cubic AlAs, interstitial H atom paired with an Al monovacancy, charge -2, C3v symmetry, local vibrational mode: the highest of 2, mainly a stretch of As-H by r2SCAN -> anharmonic fundamental frequency in the independent-mode approximation 2055 cm⁻¹, anharmonic first-overtone frequency 3989 cm⁻¹, ν_anh(0→1) with D replacing H 1487 cm⁻¹, ν(H)/ν(D) (anharmonic) 1.382, anharmonic frequency shift relative to the harmonic value -5.3 %